[DFT-PBEsol] ε-triiron nitride, carbon substitutional on nitrogen, 16.7% C: electronic density of states near the Fermi level (within about 0.4 eV) = 0.911 states/eV per atom, DOS spin polarization near EF = -33.54 %, total spin moment per cell = 34.43 μ_B, largest on-site spin moment = 1.960 μ_B
[DFT-PBE] C3 Ti2 Zr1 (No. 164), phosphorus substitutional on carbon (next to 3 Ti and 3 Zr), 1 in 12: electronic density of states near the Fermi level (within about 0.4 eV) = 0.205 states/eV per atom
[DFT-PBEsol] ordered Zn0.75Cd0.25O (No. 215): cell volume per atom = 12.8 A^3/atom
[DFT (LDA)] Hf1 N3 Zr2 (No. 164), (10-10) facet, 11.2 Å film (remark: doubtful: it includes the strain energy of another functional's geometry): surface energy = 2.93 J m-2
[DFT-PBEsol] rutile vanadium(IV) oxide, (100) facet, 11.3 Å film: electronic density of states near the Fermi level (within about 0.2 eV) = 0.472 states/eV per atom, DOS spin polarization near EF = 79.63 %, largest on-site spin moment = 0.975 μ_B
[revPBE] Ag2BrI (C2/m), (100) surface, 19.2 Å film (remark: doubtful: it includes the strain energy of another functional's geometry): surface energy = 0.03 J m-2
[DFT-PBEsol] Mn2IrAu (P4/mmm), (110) surface, 7.9 Å film (remark: not the ground state): electronic density of states near the Fermi level (within about 0.2 eV) = 1.149 states/eV per atom, DOS spin polarization near EF = 12.97 %, largest on-site spin moment = 3.760 μ_B
[DFT-r2SCAN] B4 Th1 W1 (No. 65), (010) facet, 4.8 Å film: avg. NN distance rNN = 2.053 Å, film thickness measured between the outermost atomic centers = 3.839 Å, min. internuclear distance = 1.776 Å